Calculated properties

Formula; Space group; Case; Functional; Remark; Result
FePd2Cu; P4/mmm; (110) surface, 5.8 Å film; r²SCAN; doubtful; spin polarization near the Fermi level -61.79 %
TaW4Mo5; P4/mmm, #123; -; EAM (force field); -; "VRH shear modulus G 126.7 GPa; E_Hill 330.3 GPa; C11 452.5 GPa; C12 194.6 GPa; C13 194.6 GPa; C33 448.2 GPa"
NaLa2FeO6; R-3, #148; point defect Zr_La, substituted fraction x = 1/6; DD-r2SCANH; -; "calculated gap between the highest occupied and lowest unoccupied levels 0.942 eV; total spin moment ms of the cell 8 μB; maximum local spin moment 2.723 μB"
Y3IrAl3SnGe; P3, #143; point defect V_Y⁰, 27 atoms per supercell; PBEsol; -; D(E) averaged from about 0.4 eV below to about 0.4 eV above EF 0.301 states/eV per atom